Simulation summary

Compound & Symmetry & System & Functional & BTE-calculated mean phonon thermal conductivity κ$_{ph}$ at 300 K using the r²SCAN functional [W/m·K] & Lattice thermal conductivity along the least conductive direction at 300 K (BTE, r2SCAN) [W/m·K] & κ$_{ph}$ anisotropy ratio (max/min, 300 K, r2SCAN-BTE) & Mean relative phonon linewidth at 300 K (BTE, r2SCAN) [%] & Wigner coherence term as a fraction of the total lattice thermal conductivity at 300 K (r2SCAN, Boltzmann transport) [%] \\
\hline
BiCd$_2$I$_4$Sb & P2/m & temperature: 300 & Boltzmann equation in r2SCAN+rVV10 & 0.98 & 0.27 & 5.27 & 5.33 & 11.36 \\